First-principles data

Q: What does r²SCAN+rVV10 give for Cu2PtBr6 (copper platinum bromide) (space group No. 148)?
A: The hole eff. mass (ab plane) is 2.2 m₀ and the effective hole mass along the crystallographic c axis is 23 m₀.

Task: estimate the r²SCAN result for Cu3Au8In2 intermetallic (space group No. 65).
Answer: free-carrier plasma frequency 6.32 eV, Fermi-surface rms average of v_F 9.80 ×10⁵ m/s, electrical resistivity times electron MFP 13.0 ×10⁻¹⁶ Ω m², ω_p,min 6.12 eV, largest principal value of ω_p 6.65 eV and ρ × λ (best axis) 11.8 ×10⁻¹⁶ Ω m²

Task: estimate the r²SCAN result for Y2MgPd2 (space group P4/mbm).
Answer: interband imaginary permittivity ε″ at 3 eV 11 and interband imaginary permittivity ε″ at 5 eV 4.7

Q: What does r²SCAN give for MgCoNi intermetallic (space group No. 38)?
A: The cell volume per atom is 13.0 A^3/atom.

Task: estimate the r²SCAN result for Rh3Ir2Pt4 intermetallic (space group No. 12).
Answer: ħω_p (intraband, unscreened) 6.51 eV, unscreened plasma energy (minimum over polarisation directions) 5.83 eV, plasmonic quality factor −ε_1/ε_2 at 633 nm 0.96, total solar absorptance of an opaque surface 18 %, daylight transmittance of a 10 nm film 11 % and hyperbolic bandwidth 0.00 eV

Task: estimate the r²SCAN+rVV10 result for ordered AlSeBr0.5Cl0.5 (space group No. 8).
Answer: E(VB) − E(VB−1) 0.00 eV

Q: What does r²SCAN+rVV10 give for La8ZnBi5 (space group I-4)?
A: The worst-axis ρ_0λ is 59.6 ×10⁻¹⁶ Ω m² and the transport spin polarization P_t is 23 %.

Task: estimate the r²SCAN result for BaZr4As6O24 (space group No. 148).
Answer: As 4p PDOS per atom integrated over occupied states 1.1, VBM-referenced center of mass of the occupied As 4p partial DOS -4.35 eV, O 2p PDOS per atom integrated over occupied states 5.0 and VBM-referenced center of mass of the occupied O 2p partial DOS -1.92 eV